With r2SCAN, we obtain for MgN3SrV in Cc a magnetic moment of 0.00 μB/atom. Calculations on PScSe4Th2 in C2/c with PBEsol yield a constant-volume pressure rise per kelvin at 300 K from DFT-PBEsol of 2.05 MPa/K. With DD-RSH-CAM with spin-orbit coupling, we obtain for Br4ClCsSr2 in I4/mcm a calculated DD-RSH-CAM minimum direct gap minus fundamental gap of 0.00 eV. With r2SCAN, we obtain for Hf2Ni2Sn in Ama2 a formation energy from the elements of -0.48 eV/atom. With r2SCAN, we obtain for AuC4Rb3 in I4/mmm a calculated minimum direct energy gap of 2.79 eV. Calculations on Lu2ZnZrO6 in Cmc21 with r2SCAN yield an electronic contribution to the dielectric constant from r2SCAN of 4.35. With r2SCAN+rVV10, we obtain for K4Sr3Bi3Se10 in C2/m a calculated energy band gap of 0.00 eV. With r2SCAN, we obtain for CeF2O in Pnma an elastic shear modulus of 38 GPa and a modulus of elasticity of 96 GPa.